Computed values

Compound & Symmetry & Case & Method & Defect's formation energy in mid-gap, under the growth that favours it [eV] \\
\hline
beryllium sulfide (BeS) & R3m, rhombohedral & Li_Be & the study of a defect (r2SCAN, against HSE06's band edges, with one trapped carrier's self-interaction removed) & -0.16 \\
La6Zn2O6Te2Se3 & Imm2, orthorhombic & As_Se & the study of a defect (r2SCAN, against HSE06's band edges, with one trapped carrier's self-interaction removed) & 0.34 \\